We ran one-shot HSE06 on r2SCAN+rVV10 orbitals and geometries on a free-standing (100) slab of monoclinic (P21/c) HfO₂ with 8 cation layers (unpassivated) (remark: not checked against measurements; the k-mesh can miss a band edge) and found that its mean IE of the two faces is 8.30 eV, its electron affinity averaged over both surfaces is 2.92 eV and its computed bandgap energy (counting any surface states) is 5.38 eV.
We ran PBE0-D3(BJ)//ωB97X-D3(BJ) on the gas-phase dissociative ionization e⁻ + Mn(MeCp)(CO) → Mn(MeCp) + CO⁺ + 2 e⁻ (remark: not checked against measurements) and found that its thermochemical onset at 0 K is 14.79 eV.
We ran optB88-vdW//r2SCAN+rVV10 on the reaction HfCl4 → HfCl4* (between the inhibitors) at a full inhibitor layer of trimethoxy(propyl)silane (bound by Si(nPr)(OMe)3 → SiC5H13O2* + CH2O* + ½ H2; 2.0 per nm²), less one molecule per cell, on bare Mo(110) surface (cell footprint 1.54 nm²) (remark: not checked against measurements; the top may be a constrained point on the way into the layer) and found that its ΔE_TS (vs. separated reactants) is -0.61 eV and its activation barrier from the adsorbed state is 1.81 eV.
When a fully strained (unrelaxed in-plane) epitaxial Mo layer on V(100) is calculated with rev-vdW-DF2 (remark: the same calculation in r2SCAN+rVV10 missed its lab check on wetting), the per-atom energy of deposited monolayer 1 relative to the unstrained bulk metal (negative if the film wets the substrate) is 0.21 eV, the layer 2 addition energy per atom, relative to the equilibrium bulk metal is 0.17 eV, the layer 3 addition energy per atom, relative to the equilibrium bulk metal is 0.22 eV, the change in surface energy on adding the first monolayer, relative to the bulk metal is 0.39 J/m², the average energy per atom to desorb the whole first monolayer as free atoms is 6.55 eV and the energy of the substrate-capped first monolayer relative to the uncapped overlayer, per film atom is -0.18 eV.
When the gas-phase reaction ZnMe(dmae) → ZnMe + dmae (dmae: 2-dimethylaminoethoxo) is calculated with PBE0-D3(BJ), the Zn-O bond length to the leaving ligand in the reactant is 1.827 Å, the Zn-N bond length to the leaving ligand in the reactant is 2.260 Å, the total Wiberg-Mayer bond order to the leaving ligand is 0.45, the q_Bader(LG), reactant (LG = leaving group) is -0.61 e and the D_e to unrelaxed fragments is 427 kJ/mol.
We ran r2SCAN with half a core hole on an O atom (neighbours Zn at 2.09 Å (which has 5 O), Ga at 2.11 Å (5 O), In at 2.14 Å (5 O), In at 2.18 Å (5 O)) in amorphous InGaZnO₄ (melt-quench model no. 2, without defects, 1 eV smearing, energy calibration from the experimental ZnO peak position) (remark: such values missed their lab check; a learned potential made the glass) and found that its O K-edge XANES peak energy (peak 5 of 5) is 545.1 eV.
When the etch step PF3(g) → F (on 1 Ti) + PF2 (on 1 O and 1 Ti) (PF3 breaking its P-F bond) on clean TiO₂(110) (rutile) (simulation cell with a 1.15 nm² cross-section parallel to the surface) is calculated with r2SCAN+rVV10 (remark: sensitive to the slab's thickness), the q_Bader(Ti, reacting atom) at the TS is 2.40 e, the q_Bader(O, reacting atom) at the TS is -1.21 e, the q_Bader(P, reacting atom) at the TS is 2.29 e and the q_Bader(F, reacting atom) at the TS is -0.70 e.
When interstitial Cr in GeSi3 [P-4m2] (an ordered alloy) is calculated with r2SCAN (remark: a lower state may be missing), the no. of unpaired e⁻ (charge +1) is 5, the no. of unpaired e⁻ (charge 0) is 4, the Cr local moment for q = +1 (PAW sphere) is 3.38 Bohr magnetons and the Cr local moment for q = 0 (PAW sphere) is 3.12 Bohr magnetons.